Simulation summary

Formula  Space group  Case  Theory  Surface energy [J/m²]
Ti₂Sn (001) surface  Cmcm  11.1 Å thin film  r2SCAN meta-GGA  1.69